First-principles data

Crystal & Symmetry & System & Functional & Result \\
\hline
TiAgCuAl9 & P4mm & - & r²SCAN+SOC & electronic density of states near the Fermi level (within about 0.4 eV) 0.406 states/eV per atom \\
LaAuZnAs$_{2}$ & P3m1 & - & r2SCAN meta-GGA & electronic density of states near the Fermi level (within about 0.4 eV) 0.082 states/eV per atom \\
ZrTiSe4 & P2/m & Bi substituting for Ti, 1 in 4 & r²SCAN+D3(BJ) & electronic density of states near the Fermi level (within about 0.4 eV) 0.279 states/eV per atom \\
RhNi4Cu15 & P4/mmm & - & BLYP & electronic density of states near the Fermi level (within about 0.4 eV) 0.725 states/eV per atom \\
ScMnCo$_{2}$C & P4/mmm & - & DFT (PBEsol) & electronic density of states near the Fermi level (within about 0.4 eV) 0.776 states/eV per atom; spin polarisation in the vicinity of the Fermi level -44.98 %; maximum local spin moment 1.204 μ_B; magnetocrystalline anisotropy energy (positive for an easy axis) -0.072 meV per atom; magnetocrystalline anisotropy constant K (K > 0 for an easy axis) -1.051 MJ/m³; orbital magnetic moment μ$_{L}$ of the most magnetic species 0.038 μ_B \\
Ni$_{6}$AuIn$_{3}$Sn$_{2}$ & Pmm2 & - & HSE06 hybrid DFT & electronic density of states near the Fermi level (within about 0.4 eV) 0.412 states/eV per atom \\
HfGe$_{2}$BiO$_{8}$ & I-4m2 & - & DFT-LDA & electronic density of states near the Fermi level (within about 0.4 eV) 0.142 states/eV per atom \\
MnIr$_{5}$Sn$_{6}$ & P-62m & close dopant pair & HSE06 hybrid DFT & electronic density of states near the Fermi level (within about 0.4 eV) 0.354 states/eV per atom; spin polarisation in the vicinity of the Fermi level -6.00 %; total magnetization of the cell 8.195 μ_B; maximum local spin moment 4.275 μ_B \\
Zr$_{5}$Ge$_{3}$ & P6$_{3}$/mcm & Sb at the Ge position, site fraction 1/12 & optB88-vdW & electronic density of states near the Fermi level (within about 0.4 eV) 0.574 states/eV per atom \\
HfNbPtS$_{6}$ & P3m1 & neutral interstitial Li atom, 36 atoms per supercell & rVV10 & electronic density of states near the Fermi level (within about 0.4 eV) 0.300 states/eV per atom \\
AuSn5Sb4 & I4/mmm & neutral Sn-on-Sb antisite (site 1 of 2), 30-atom cell & DFT (PBEsol) & electronic density of states near the Fermi level (within about 0.4 eV) 0.492 states/eV per atom \\
TiV2Mn & Immm & - & rev-vdW-DF2 & electronic density of states near the Fermi level (within about 0.4 eV) 1.049 states/eV per atom \\
Sc$_{4}$PtZn$_{2}$Ga & R-3m & Hf at the Sc position (8-fold site), site fraction 1/16 & r²SCAN-L & electronic density of states near the Fermi level (within about 0.4 eV) 0.573 states/eV per atom \\
LaPt2Ge & Pnma & - & HISS & electronic density of states near the Fermi level (within about 0.4 eV) 0.255 states/eV per atom \\
Sr$_{2}$MoAlO$_{6}$ & Fm-3m & neutral Al vacancy defect, 40 atoms per supercell & DFT (PBEsol) & electronic density of states near the Fermi level (within about 0.4 eV) 0.171 states/eV per atom; spin polarisation in the vicinity of the Fermi level 9.79 %; total magnetization of the cell 0.393 μ_B; maximum local spin moment 0.096 μ_B \\
A15 Nb3Ge & Pm-3n & Zn substituting for Nb, 1 in 24 & DFT (PBEsol) & electronic density of states near the Fermi level (within about 0.4 eV) 0.893 states/eV per atom \\
CrPt$_{5}$P & P4/mmm & neutral Pt vacancy defect (11-fold site), 28 atoms per supercell & N12 & electronic density of states near the Fermi level (within about 0.4 eV) 0.731 states/eV per atom; spin polarisation in the vicinity of the Fermi level 65.74 %; total magnetization of the cell 12.86 μ_B; maximum local spin moment 2.907 μ_B \\
Sc$_{8}$CS$_{4}$ & R-3m & neutral S vacancy defect (site 2 of 2), 26 atoms per supercell & r2SCAN meta-GGA & electronic density of states near the Fermi level (within about 0.4 eV) 0.654 states/eV per atom \\
B20 NiSi & P213 & Ga substituting for Si, 12.5% Ga & r2SCAN meta-GGA & electronic density of states near the Fermi level (within about 0.4 eV) 0.298 states/eV per atom \\
HfRh2Zn & Fm-3m & Cu substituting for Rh, 1 in 16 & DFT (PBEsol) & electronic density of states near the Fermi level (within about 0.4 eV) 0.374 states/eV per atom \\
RhPdO$_{2}$ & R-3m & - & r2SCAN meta-GGA & electronic density of states near the Fermi level (within about 0.4 eV) 0.202 states/eV per atom \\
Ta$_{4}$Ni$_{3}$ & Cmmm & - & DFT (PBEsol) & electronic density of states near the Fermi level (within about 0.4 eV) 0.912 states/eV per atom \\
SnSi3 & P3m1 & - & SG4 & electronic density of states near the Fermi level (within about 0.4 eV) 0.097 states/eV per atom \\
HfZrSbAs & P63mc & neutral Sb vacancy, 32-atom cell & r²SCAN+rVV10+SOC & electronic density of states near the Fermi level (within about 0.4 eV) 0.385 states/eV per atom \\